Computed values

Within HSE06+D3(BJ)//r²SCAN+rVV10, Bi_4/1T-SnS<sub>2</sub> (monolayer) (lowest form found, unreacted with the surface) (remark: the same calculation in r2SCAN+rVV10 missed its lab check; the intact adatom is only metastable) is found to have a cluster binding energy per atom vs. separated adatoms on the surface (positive = bound) of 1.57 eV.
the reaction MoF<sub>6</sub>* + Al* → MoF<sub>5</sub>* + AlF* on Mo(321) precovered with 5.4 Al per nm² (1.11 nm² cell) was studied in optB88-vdW//rev-vdW-DF2 (remark: the same calculation in rev-vdW-DF2 missed its lab check on clean surfaces' barriers; a lower minimum lies just before the saddle; further bonds break past the saddle), where its activation barrier from reactants adsorbed at infinite separation equals 0.20 eV.
the reaction CH<sub>3</sub>C(O)CHC(CH<sub>2</sub>)O* + O* → CH<sub>2</sub>C(O)CHC(CH<sub>2</sub>)O* + OH* on the Rh(100) surface was studied in r²SCAN+rVV10//rev-vdW-DF2 (remark: the same calculation in rev-vdW-DF2 missed its lab check; a lower path, on which other bonds change too, may exist), where its activation barrier from reactants adsorbed at infinite separation equals 1.01 eV.
An O atom (bonded to 1 In and 4 Zn at 1.97 to 2.31 Å) in a-InGaZnO (In:Ga:Zn = 2:1:3) (defect-free, quenched sample 3) was studied in LAK on r²SCAN geometries (remark: such values missed their lab check; a learned potential made the glass), where its ¹⁷O QCC (C_Q) equals -1.81 MHz.
Within RPBE//r²SCAN+rVV10, the removal of one surface atom as TaCl5(g) on Cl adsorbed on clean Ta(110), coverage 19.6 nm⁻² (0.92 nm² cell) (remark: not checked against measurements; a rebuilt layer, which a real surface needn't reach; an upper bound) is found to have a lowest removal energy found among the sites, with any ligands supplied by the surface of -3.99 eV.
A surface Ga atom (bonded to 3 O, and to N of the adsorbate; 1.1 Å below the adsorbate-free surface's top heavy atom) beside the adsorbed product of the step O-H* + O-Hf(NMe2)3* → (O)2Hf(NMe2)2* + HNMe2 (earlier: Hf(NMe2)4 binds at O-H and loses NMe2 as HNMe2) on a-InGaZnO<sub>4</sub> functionalized with OH at 6.9 groups/nm² (coverage 0.86 per nm²) was studied in r²SCAN+rVV10 (remark: one small patch, and a learned potential made the glass; the surface is metastable, as it has a lower form; the product may have lower forms), where its distance from Ga to its nearest bonded O neighbour equals 1.85 Å, its longest Ga–O bond length equals 1.91 Å and its Ga(surface)-N(adsorbate) bond distance equals 1.91 Å.
Within harmonic transition-state theory on rev-vdW-DF2, the reaction Ni(CH2CHCH2)2* → Ni(CH2CHCH2)* + CH2CHCH2* on Al/Ni-terminated NiAl(110) precovered with 10.7 H per nm² (0.94 nm² cell) (remark: this method missed its lab check on clean surfaces' barriers; the layer rearranges into a higher form than its reference, and a lower one may exist; may be too fast, as any rise to the separated fragments isn't counted) is found to have a log10 k<sub>f</sub>(200 °C) in s⁻¹ of 12.3, a log10 k<sub>f</sub>(300 °C) in s⁻¹ of 12.4, a log10 k<sub>f</sub>(400 °C) in s⁻¹ of 12.5 and a log₁₀ of the reaction probability per gas-surface collision at 300 °C, without blocking by the layer of 0.0.
Within HSE06 ΔSCF on r²SCAN+rVV10 geometries, a C atom (bonded to 3 H and Si; one of 2 alike) of intact adsorbed SiMe2(NMe2)2 on fluorine-terminated (101) surface of α-cristobalite SiO<sub>2</sub> with 4.9 F atoms/nm² (coverage 0.61 per nm²) (remark: not checked against measurements) is found to have a C 1s photoemission peak shift on the binding-energy scale, taking C coordinated to 3 H and one Si in vapor-phase SiMe2(NMe2)2 as zero of 0.99 eV.
A Ga atom (bonded to 3 N at 1.98 to 2.02 Å; 3.0 Å from the defect's centre; 0.6 Å into the GaN from the interface at the Ga face (0001) of GaN) at an O vacancy with added F (charge 0; spin moment 1 μB; 1.0 Å into the amorphous SiO2 from the interface at the Ga face (0001) of GaN) in a stack of SiO<sub>2</sub>/GaN system (polar GaN orientations) was studied in PBEsol ΔSCF on HSE06 geometries (remark: atoms' shifts narrowly missed their lab check; one small model of the interface), where its Ga 2p core-level shift in the initial-state approximation, with respect to the same atom in the absence of the defect equals -0.60 eV and its core-hole screening contribution to the Ga 2p shift with respect to the same atom in the absence of the defect equals -0.26 eV.
Within DFT-r2SCAN, In on Zn's site next to Li on Zn's site in wurtzite ZnO (P63mc) (in its lowest form at each charge) (remark: not checked against measurements) is found to have a minimum principal component of the elastic dipole tensor for q = 0 (positive = expansive) of 1.7 eV, an intermediate eigenvalue of the elastic dipole tensor in charge state 0 (positive for lattice expansion) of 3.8 eV and an elastic dipole tensor, max. principal value (q = 0, > 0 for expansion) of 4.1 eV.
C on O's site next to Mg on Hf's site in HfO2 (Pca21) (charge +4, at a 4-fold site of O, C1 symmetry, local vibrational mode: the 2nd highest of 4) was studied in PBEsol at r²SCAN's lattice (remark: its lab check passed, but had no case like this), where its harmonic vibrational frequency equals 1362 cm-1.
Within DFT-r2SCAN, diffusion of the pair of substitutional Zn and a vacancy on Al sites in bulk CsCl-type IrAl (remark: not checked against measurements) is found to have a migration barrier E<sub>m</sub> of 2.58 eV.